Q: What does HSE06 on r2SCAN geometries give for an O atom (bonded to 2 In and 1 Ga; 3.80 Å from the defect) at an O vacancy (charge 0; the missing O was bonded to 2 In and 1 Zn; nearest metals In at 1.7 Å, In at 2.0 Å, Zn at 2.6 Å, Ga at 3.4 Å and Ga at 3.7 Å) in InGaZnO4 (amorphous) (remark: such values missed their lab check; a learned potential made the glass)?
A: The ¹⁷O C_Q is 3.58 MHz.